DFT-r2SCAN gives a (110)-oriented ZrTiAg surface (P4/nmm, tetragonal) (film thickness 9.8 Å) a near-Fermi-level density of states (DOS, window half-width ≈ 0.2 eV) of 1.193 states/eV per atom.

r2SCAN+D3(BJ) gives V2Se3 (C2/m, monoclinic) a mean interlayer d-spacing of 6.499 Å.

optPBE-vdW gives the neutral Si vacancy (V_Si) (site 7 of 8) in TiPt4Pd3Si8 (Pm, monoclinic) (32-atom supercell) a near-Fermi-level density of states (DOS, window half-width ≈ 0.4 eV) of 0.404 states/eV per atom.

DFT (LDA) gives neutral Y on the Ga site (Y_Ga) (5-fold site) in YGa6 (P4/nbm, tetragonal) (28-atom supercell) a near-Fermi-level density of states (DOS, window half-width ≈ 0.4 eV) of 0.332 states/eV per atom.

PET-OMAD-S (machine-learned potential) gives the (010) surface of P4N6O (Pnnm) (6.9 Å film) an E_surf of 1.10 J/m².

r2SCAN+D3(BJ) predicts that a sheet of CdClI (P21/m, monoclinic) (1-layer slab) has a theoretical smallest valence-to-conduction band gap at the same k-point of 3.449 eV.

HSEsol gives a (001)-oriented La3PAs2 surface (Immm, orthorhombic) (film thickness 19.3 Å) (remark: doubtful: this k-mesh is coarse for a metal) a work function Φ of 3.60 eV.

DFT (LDA) gives Ba2AgO4 (I4/mmm, tetragonal) (remark: doubtful: it includes the strain energy of another functional's geometry) an E_f of -2.03 eV atom⁻¹.

DFT-PBEsol gives the neutral Nb vacancy (V_Nb) in Cs5Nb2S4Br9 (Immm, orthorhombic) (relative to the pure elements, supercell of 40 atoms) a formation energy E_f of 5.73 eV.

r2SCAN+rVV10 gives Mn substituting for Ni in MoNiAl10 (R-3) (1 in 4) an energy of substitution of -0.35 eV.

DFT-r2SCAN predicts that Cu at the Cd position (Cu_Cd) in Ag2CdSiSe4 (I-42m, tetragonal) (1 out of 4) (remark: doubtful: the moment doesn't fit the electron count, so bands are partly filled on this k-mesh) has a net spin magnetisation per cell of 0.666 Bohr magnetons and a maximum spin magnetic moment on a single atom of 0.161 Bohr magnetons.

As measured, undoped Al2O3 (phase not stated) has a band gap of 9.0 eV (approximate). HISS gives As at the Al position (As_Al) in alumina (Pbcn, orthorhombic) (1 out of 16) a theoretical max. energy gap near E_F of 6.443 eV and a theoretical ε(lowest unoccupied) − ε(highest occupied) of 6.443 eV.

LDA+SOC gives Mn2FeGe (F-43m, cubic) (remark: doubtful) a theoretical energy gap of 0.00 eV.

HSE03 gives the (110) surface of TiTaNbRu3 (P4mm) (8.6 Å film) a theoretical energy gap of 0.00 eV.

BEEF-vdW gives a (010)-oriented Ba4TeI4 surface (C2/m, monoclinic) (film thickness 7.3 Å) (remark: doubtful: it includes the strain energy of another functional's geometry) an E_surf of 0.34 J/m².

MACE-MPA-0 (machine-learned potential) gives the (100) surface of Zr2Sn (Pnma) (8.9 Å film) an E_surf of 1.44 J/m².

rMS-RPBEl predicts that a (101)-oriented Hf2PdH2 surface (I4/mmm, tetragonal) (film thickness 6.1 Å) has a near-Fermi-level density of states (DOS, window half-width ≈ 0.2 eV) of 0.651 states/eV per atom.

DFT-r2SCAN predicts that In substituting for Mg in MgV2O4 (I41/amd) (1 in 4) (remark: not the ground state) has an energy of substitution of 3.47 eV.

SevenNet-l3i5 (machine-learned potential) gives Y4MnRe5Ni2Si8 (I-42m, tetragonal) an E_f of -0.60 eV atom⁻¹.

DFT (LDA) predicts that Y2ZrP3 (I4/mmm, tetragonal) (remark: doubtful: the average over energy may be far from the value at the Fermi level itself, and can even change the other way) has a near-Fermi-level density of states (DOS, window half-width ≈ 0.4 eV) of 0.288 states/eV per atom.

PBEsol+SOC gives a (100)-oriented PuOs2Si2 surface (I4/mmm, tetragonal) (film thickness 6.1 Å) an E_surf of 2.57 J/m².

SevenNet-0 (machine-learned potential) gives neutral Si on the Ge site (Si_Ge) in GeSi5 (C2, monoclinic) (Ge-rich limit, 48-atom supercell) a formation energy E_f of 0.04 eV.

DFT-HSE06 gives a (100)-oriented GdNi4As2 surface (P42/mnm, tetragonal) (film thickness 7.2 Å) a magnetization M of 1.42 Bohr magnetons per atom.

DFT-r2SCAN gives Cr at the Ta position (Cr_Ta) in M'-gadolinium tantalate (1 out of 4) (remark: doubtful: it includes the strain energy of another functional's geometry) an energy of substitution of 5.35 eV.

AM05 gives the (10-10) surface of Sc2MnRh3 (P-3m1) (11.5 Å film) a magnetization M of 0.75 Bohr magnetons per atom.

DFT-HSE06 gives the neutral H vacancy (V_H) in carbon nitride imide (HC2N3) (48-atom supercell) a theoretical max. energy gap near E_F of 3.610 eV, a theoretical ε(lowest unoccupied) − ε(highest occupied) of 2.318 eV, a net spin magnetisation per cell of 1 Bohr magnetons and a maximum spin magnetic moment on a single atom of 0.510 Bohr magnetons.

HISS gives a (110)-oriented MnFe2PtNi2 surface (P4mm, tetragonal) (film thickness 3.7 Å) (remark: not the ground state) a theoretical energy gap of 0.00 eV.

DFT-PBEsol gives the neutral Zn vacancy (V_Zn) in SrPt4ZnSb (P-1, triclinic) (relative to the pure elements, supercell of 42 atoms) a formation energy E_f of 1.49 eV.

MS-B86bl gives the (101) surface of VRh (P4/mmm) (4.3 Å film) (remark: doubtful: the cells may differ in a second way, such as a distortion that only some of them made, so their differences needn't come from the stated change) an E_surf of 2.38 J/m².

DFT-PBEsol predicts that a (111)-oriented Tl2ReCl6 surface (Fm-3m, cubic) (film thickness 5.6 Å) (remark: not the ground state) has a magnetization M of 0.33 Bohr magnetons per atom.

DFT-PBEsol gives a (11-20)-oriented Ta4CN3 surface (P-6m2, hexagonal) (film thickness 5.9 Å) a theoretical energy gap of 0.00 eV.

DFT-PBEsol predicts that Ba2SrFeSn2O9 (P3m1, trigonal) (remark: doubtful: the cell and its end members may not have kept one structure) has an energy of mixing ΔE_mix (reference states: Sr3FeSn2O9 and Ba3FeSn2O9, both in space group P-3m1) of 1.201 meV/atom.